[rev-vdW-DF2//r²SCAN+rVV10] clean TiN(100), reaction Ru(EtCp)(NC4H4) → C11H12NRu* + H* (by C-H scission, on the surface's metal atoms; Ru(EtCp)(NC4H4) = (ethylcyclopentadienyl)(pyrrolyl)ruthenium) at a full inhibitor layer of acetylacetone (enol) (bound by Hacac → C5H7O2* + ½ H2; 3.4 per nm²), A = 1.78 nm² per cell (remark: not checked against measurements; from a constrained structure, not a true saddle): transition-state energy relative to the separated reactants = 4.53 eV, increase in TS energy caused by the inhibitor, relative to the uninhibited surface, each at its best site = 4.82 eV